Within r2SCAN on r2SCAN+rVV10 geometries, a C atom (bonded to 3 H and C; one of 2 alike) of intact adsorbed ZnEt2 on hydroxylated (111) surface of MgO with a bridging OH coverage of 13.1 nm⁻² (adsorbed at an areal density of 1.09/nm²) is found to have a net Bader charge of the carbon atom in the ground state of 0.09 e, a q_Bader(C) with the core hole (hole charge included) of -1.06 e, an adsorbate Bader electron gain in the core-hole state (overstates charge transfer) of 0.10 and a spread of the C 1s initial-state shifts across like atoms (highest minus lowest) of 0.27 eV.